First-principles data

FeGeTe3 (#12); r2SCAN+rVV10; ρ 6.09 g cm⁻³; decomposition energy (negative if stable) 139 meV atom⁻¹; atomisation energy per atom 3.25 eV atom⁻¹; total density of states (TDOS) at E_F 0.39 per eV per atom
CaNiIn2O5 (#63); r2SCAN+U; V/N 13.0 A^3/atom